[HSE06] Co4Ge4NbW3 (space group #6): volume = 13.2 Å³/atom
[PBEsol] CN3Ta2V2 (space group #156): volume = 11.8 Å³/atom
[r2SCAN+rVV10] AlIn2Sr2 (space group #12): volume = 30.4 Å³/atom
[r2SCAN] ordered Hf0.5Ti0.5NbO4 (space group #35): volume = 11.8 Å³/atom
[r2SCAN] LaLuS3 (space group #62): volume = 24.3 Å³/atom
[PBEsol] Hf4VGa3 (space group I4/mcm): volume = 17.6 Å³/atom
[r2SCAN] As4Au3Ba4Cu (space group #44): volume = 27.0 Å³/atom
[PET-MAD-S 1.6 (machine-learned potential)] LaScPt2 (space group P4/mmm): volume = 20.7 Å³/atom
[r2SCAN+D3(BJ)] C2CaF6O6S2 (space group #148): volume = 15.1 Å³/atom
[HSE06] AgBa2O6Sb (space group #87): volume = 14.5 Å³/atom
[PBEsol] LuPd4 (space group #87): volume = 16.0 Å³/atom
[EAM (force field)] CoAg3Cu2 (space group C2/m): volume = 14.7 Å³/atom
[PBEsol] BaBi2Mg (space group #129): volume = 33.2 Å³/atom
[r2SCAN] Al5Co2Cu2Ir (space group #12): volume = 13.4 Å³/atom
[r2SCAN] NPtScTi2 (space group #140): volume = 14.4 Å³/atom
[PBEsol] CoNiSbSn (space group #51): volume = 16.5 Å³/atom